crystal & space group & theory & result \\
\hline
CoO$_2$ & I-42d & r²SCAN+U & maximum on-site magnetic moment 2.80 Bohr magnetons; magnetisation μ$_{0M}$ 0.00 T; lowest energy among non-FM spin configurations, referenced to FM -657 meV per magnetic atom \\
FeNbMoO$_7$ & P6$_3$ & DFT (r2SCAN) & magnetic moment 0.0 μ_B/atom \\
NbNI & R-3m & r²SCAN+rVV10 & magnetic moment 0.0 μ_B/atom \\
alpha-TcCl$_3$ & - & r²SCAN+rVV10 & calculated density 3.39 g/cm^3; energy relative to competing phases -9 meV/atom; cohesive energy (E$_{coh}$) 3.63 eV/atom \\
ZnNiF$_4$ & Cmmm & r²SCAN+U & cell volume per atom 11 Å³ per atom \\
NaI & F-43m & hybrid DFT (HSE06) & magnetic moment 0.0 μ_B/atom \\
ScV3O6 & R3 & r²SCAN+rVV10 & calculated density 4.72 g/cm^3; energy relative to competing phases 34 meV/atom; cohesive energy (E$_{coh}$) 6.58 eV/atom \\
NH$_4$IO$_3$ & R3 & r²SCAN+D4 & cell volume per atom 10 Å³ per atom \\
Ra$_2$LaOsO$_6$ & P6$_3$mc & DFT (r2SCAN) & E$_{form}$ -2.5 eV/atom \\
CaCo$_4$O$_5$ & Pnnm & r²SCAN+U & E$_{form}$ -1.6 eV/atom \\
Ta$_3$GaC$_2$ & P6$_3$/mmc & DFT (r2SCAN) & calculated density 13.42 g/cm^3; DOS at E$_F$ 0.085 per eV per atom \\
MgIn2S4 & Fd-3m & hybrid DFT (HSE06) & computed smallest direct band-gap energy E$_g$,dir 2.75 eV \\